DFT (r2SCAN) run on Ba3Ta2O8 (R-3m, #166) finished: shear modulus G = 28 GPa, modulus of elasticity in tension = 74 GPa